Calculated properties

crystal & case & theory & remark & result \\
\hline
reaction EtCpH* → (EtCp)* + H* on Si-terminated CoSi2(111) & EtCpH: 1-ethylcyclopentadiene & harmonic transition-state theory on RPBE//rev-vdW-DF2 & - & log10 of the backward rate constant in s⁻¹ (300 °C, per site at unit coverages) 8.6; log10 of the reaction probability per collision from the gas (300 °C) -11.0 \\
the reaction N2H4* → NH2NH* + H* on Mo(110) precovered with 8.9 Cl per nm² & 1.12 nm² cell & harmonic transition-state theory on RPBE//rev-vdW-DF2 & the layer rearranges into a higher form than its reference, and a lower one may exist; the barrier may be too high, as the path starts above the reactants' lowest state & log10 of the backward rate constant in s⁻¹ (300 °C, per site at unit coverages) 1.2 \\
step Si$_{2}$H$_{6}$* + Cl* → SiH$_{3}$SiH$_{2}$* + HCl* on Mo$_{5}$Si$_{3}$(110) with Si termination & - & harmonic transition-state theory on r²SCAN+rVV10//rev-vdW-DF2 & the same calculation in rev-vdW-DF2 missed its lab check on barriers; only an estimate, as no saddle converged; a reactant or product has no intact minimum & log10 of the backward rate constant in s⁻¹ (300 °C, per site at unit coverages) 6.9 \\
reaction Ru(chd)(CO)3* → Ru(CO)3* + chd* on Ru(10-11) & chd: 1,3-cyclohexadiene & harmonic transition-state theory on RPBE//rev-vdW-DF2 & a ligand is bound by another atom than usual; the saddle has no imaginary mode on a rigid slab; the barrier may be too low, as DFT didn't follow the whole path; an earlier saddle may be higher & log10 of the backward rate constant in s⁻¹ (300 °C, per site at unit coverages) 9.0 \\
amidinate ligand loss from adsorbed Al(iPr-amd)(CH$_{3}$)$_{2}$ to give Al(CH$_{3}$)$_{2}$* and iPr-amd* on the mixed Al–Ni termination of NiAl(110) & iPr-amd: N,N'-diisopropylacetamidinate & harmonic transition-state theory on RPBE//rev-vdW-DF2 & - & log10 of the backward rate constant in s⁻¹ (300 °C, per site at unit coverages) 5.5; log10 of the reaction probability per collision from the gas (300 °C) -21.4 \\
dissociation step cyclo[CH(SiI)CHCHCHCH]_ads → Cp_ads + SiI_ads on a δ-Ni$_{2}$Si(100) slab terminated by Ni (bulk cell axes b < a < c) & - & harmonic transition-state theory on rev-vdW-DF2 & this method missed its lab check on barriers; a bond is so stretched that an adsorbate may be little more than its pieces & log10 of the backward rate constant in s⁻¹ (300 °C, per site at unit coverages) 6.7 \\
*Nb(CO)$_{2}$ → *Nb(CO) + *CO on the Si-terminated (10$\bar{1}$2) facet of NbSi$_{2}$ & - & harmonic transition-state theory on RPBE//rev-vdW-DF2 & the surface itself rearranges; the barrier may be too low, as DFT didn't follow the whole path & log10 of the backward rate constant in s⁻¹ (300 °C, per site at unit coverages) 9.9 \\
MoSi$_{2}$(10$\bar{1}$1) surface reaction SiCl$_{3}$I* → SiCl$_{3}$* + I* (hexagonal crystal structure, Si-terminated slab) & - & harmonic transition-state theory on RPBE//rev-vdW-DF2 & the surface itself rearranges & log10 of the backward rate constant in s⁻¹ (300 °C, per site at unit coverages) 2.2 \\